Calculated properties

the gas-phase ligand exchange IrF6 + AlH3 → IrHF5 + AlH2F by ωB97X-D3(BJ) → Ir-H distance (new bond in the first product) 1.59 Å, Ir-H Mayer bond order (new bond in the first product) 0.88, Hirshfeld charge on the Ir in the first product 0.77 e, Al-F distance (new bond in the second product) 1.66 Å, Al-F Mayer bond order (new bond in the second product) 1.08, Hirshfeld charge on the Al in the second product 0.61 e
gas-phase ligand exchange Ir(acac)(cod) + BH3 → IrH(cod) + BH2OC(CH3)(CHC(CH3)(O)), acac: acetylacetonate, cod: 1,5-cyclooctadiene by ωB97X-D3(BJ) → Ir-H distance (new bond in the first product) 1.64 Å, Ir-H Mayer bond order (new bond in the first product) 0.91, Hirshfeld charge on the Ir in the first product 0.16 e, B-O distance (new bond in the second product) 1.53 Å, B-O Mayer bond order (new bond in the second product) 1.58, Hirshfeld charge on the B in the second product 0.06 e
gaseous IrH(chd)⁻, doublet, anion of: (1,3-cyclohexadiene)hydridoiridium by ωB97X-D3(BJ) → Ir-H distance (center to ligand) 1.680 Å, shortest Ir-C distance (center to ligand) 2.118 Å, longest Ir-C distance (center to ligand) 2.160 Å, H-Ir-chd angle 154 degrees
gas-phase ligand exchange Ir(acac)(cod) + Si2H6 → IrH(cod) + CH3C(O)CHC(CH3)OSiH2SiH3, acac: acetylacetonate, cod: 1,5-cyclooctadiene by ωB97X-D3(BJ) → Ir-H distance (new bond in the first product) 1.64 Å, Ir-H Mayer bond order (new bond in the first product) 0.91, Hirshfeld charge on the Ir in the first product 0.16 e, Si-O distance (new bond in the second product) 1.70 Å, Si-O Mayer bond order (new bond in the second product) 1.09, Hirshfeld charge on the Si at the reaction site in the second product 0.28 e
gaseous IrHF2⁺, quartet, cation of: difluorohydridoiridium by ωB97X-D3(BJ) → Ir-H distance 1.550 Å, Ir-F distance (center to ligand) 1.803 Å, F-Ir-F angle 173 degrees, F-Ir-H angle 94 degrees
gaseous IrH(CO)4⁺, doublet, cation of: tetracarbonylhydridoiridium by ωB97X-D3(BJ) → Ir-H distance 1.602 Å, shortest Ir-C distance (center to ligand) 1.983 Å, longest Ir-C distance (center to ligand) 2.058 Å, smallest C-Ir-C angle 95 degrees, largest C-Ir-C angle 161 degrees, smallest C-Ir-H angle 84 degrees
the gas-phase ligand exchange IrCl3 + BH3 → IrHCl2 + BH2Cl by ωB97X-D3(BJ) → Ir-H distance (new bond in the first product) 1.54 Å, Ir-H Mayer bond order (new bond in the first product) 0.98, Hirshfeld charge on the Ir in the first product 0.21 e
gaseous IrH2Cl2⁺, triplet, cation of: dichlorodihydridoiridium by ωB97X-D3(BJ) → Ir-H distance (center to ligand) 1.536 Å, Ir-Cl distance (center to ligand) 2.138 Å, Cl-Ir-Cl angle 170 degrees, Cl-Ir-H angle 94 degrees, H-Ir-H angle 85 degrees
the gas-phase abstraction IrH(CO)4 + OH → Ir(CO)4 + H2O by ωB97X-D3(BJ) → Ir-H distance (reacting bond in the first reactant) 1.62 Å, Ir-H Mayer bond order (reacting bond in the first reactant) 0.76, Hirshfeld charge on the Ir in the first reactant -0.02 e
ligand redistribution Ir(CH2CHCH2)(CO)3(g) + AlH3(g) → IrH(CO)3(g) + AlH2(CH2CHCH2)(g) by ωB97X-D3(BJ) → Ir-H distance (new bond in the first product) 1.65 Å, Ir-H Mayer bond order (new bond in the first product) 0.78, Hirshfeld charge on the Ir in the first product -0.10 e, Al-C distance (new bond in the second product) 2.01 Å, Al-C Mayer bond order (new bond in the second product) 1.56, Hirshfeld charge on the Al in the second product 0.39 e